crystal & space group & case & functional & remark & result \\
\hline
Rb2PdCl3I & Amm2 & (110)-oriented surface, film 4.1 angstroms in thickness & DFT (PBEsol) & - & surface energy 0.13 J/m² \\
K2NiF4-type Ba2ZrO4 & - & - & MS-PBEl & - & calculated widest gap near the Fermi level 3.446 eV; calculated gap between filled and empty levels 3.446 eV \\
LaIrGe2 & - & (001) film, about 9 Å thick, with Pt for the outermost Ir & optB86b-vdW & - & calculated band gap 0.00 eV \\
AlB2-type TiB2 & P6/mmm & O substituting for B, 1 in 16 & DFT (PBEsol) & - & density of states within about 0.4 eV of the Fermi level 0.260 states/eV per atom \\
Ir3PtGe4 & Pm & neutral Ge interstitial, 32-atom cell, from the pure elements & SevenNet-l3i5 (machine-learned potential) & - & defect formation energy 2.16 eV \\
Ti3RuZn2 & P4/mmm & - & MACE-MPA-0 (machine-learned potential) & - & elastic constant C44 82.11 GPa; Poisson's ratio (Hill average) 0.295; longitudinal speed of sound in a polycrystal 5.667 km/s; transverse speed of sound in a polycrystal 3.058 km/s; elastic Debye temperature 410.2 K \\
Ni2SiO4 spinel & - & selenium atom occupying an oxygen lattice site (Se_O), 1 out of 16 & HSE06 hybrid DFT & - & calculated widest gap near the Fermi level 2.517 eV; calculated gap between filled and empty levels 2.517 eV; net spin moment of the cell 16 μB; largest spin moment on one atom 1.761 μB \\
RuCo4AlSi4 & Amm2 & - & DFT (PBEsol) & - & calculated band gap 0.00 eV \\
Rb2Cd2OSe2 & C2/m & neutral vacant cadmium site (Va_Cd), simulation box of 28 atoms & vdW-DF-cx & doubtful: the moment doesn't fit the electron count, so bands are partly filled on this k-mesh & net spin moment of the cell 1.306 μB; largest spin moment on one atom 0.526 μB \\
Hg2SnGeAs4 & I-4 & neutral mercury antisite on the arsenic site (Hg_As), 32-atom supercell, referenced to the pure elements & DFT-LDA & doubtful: it includes the strain energy of another functional's geometry & defect formation energy 1.09 eV \\
Li2ZnSi & P-3m1 & gallium atom occupying a zinc lattice site (Ga_Zn), 1 out of 18 & r2SCAN meta-GGA & doubtful & substitution energy 0.15 eV \\
WGe2 & I4/mmm & magnesium atom occupying a germanium lattice site (Mg_Ge), 1 out of 18 & HISS & - & density of states within about 0.4 eV of the Fermi level 0.227 states/eV per atom \\